Simulation summary

1. amorphous SiO2 with 4.1 OH per nm², reaction O-[C4H12NSi]* + HfCpCl3 → O-Hf(C5H5)Cl2* + [C4H12NSi]Cl (HfCpCl3 = trichloro(cyclopentadienyl)hafnium) at a full inhibitor layer of bis(dimethylamino)dimethylsilane (bound by SiMe2(NMe2)2 + H* → SiC4H12N* + C2H7N; 2.1 per nm²), 1.45 nm² cell, gas at 10 Pa: transition-state theory on r²SCAN+rVV10 (remark: not checked against measurements; one patch of a glass that a learned potential made; the slab has a lower form; with estimated vibrations) lg(A/s⁻¹) for the forward reaction of the adsorbed reactant, T = 250 °C 11.2, log10 of the forward rate constant from the adsorbed state (s⁻¹) at 250 °C -10.7
2. clean TiN(100), reaction Ru(chd)(CO)3 → RuC9H8O3* (in which its C bonds to the surface's N; Ru(chd)(CO)3 = tricarbonyl(1,3-cyclohexadiene)ruthenium), 1.16 nm² supercell, gas pressure 10 Pa: transition-state theory on r²SCAN+rVV10 (remark: this method missed its lab check on sticking probabilities; a structure isn't fully relaxed; with estimated vibrations) lg(A/s⁻¹) for the forward reaction of the adsorbed reactant, T = 250 °C 13.3, log10 of the forward rate constant from the adsorbed state (s⁻¹) at 250 °C 4.2
3. clean (0001) surface of ruthenium, reaction Ru(chd)(CO)3 → C9H7O3Ru* + H* (by C-H scission; Ru(chd)(CO)3 = tricarbonyl(1,3-cyclohexadiene)ruthenium) at a full inhibitor layer of 3-hexyne (bound by hexyne → C6H9* + ½ H2; 3.2 per nm²), less one molecule per cell,, 1.57 nm² supercell, gas pressure 10 Pa: transition-state theory on r²SCAN+rVV10 (remark: not checked against measurements; with estimated vibrations) lg(A/s⁻¹) for the forward reaction of the adsorbed reactant, T = 250 °C 10.2, log10 of the forward rate constant from the adsorbed state (s⁻¹) at 250 °C -0.6
4. model native oxide of Mo: a-MoO3, 4.1 OH nm⁻², reaction Mo(NtBu)2(NMe2)2 → Mo(NtBu)2(NMe2)* + NMe2* (Mo(NtBu)2(NMe2)2 = bis(tert-butylimido)bis(dimethylamido)molybdenum), 1.46 nm² supercell, gas pressure 10 Pa: transition-state theory on r²SCAN+rVV10 (remark: this method missed its lab check on sticking probabilities; an electron probably moves on adsorption; from a constrained structure, not a true saddle; one patch of a glass that a learned potential made; the adsorbed molecule is an ion; with estimated vibrations) lg(A/s⁻¹) for the forward reaction of the adsorbed reactant, T = 250 °C 9.3, log10 of the forward rate constant from the adsorbed state (s⁻¹) at 250 °C 0.9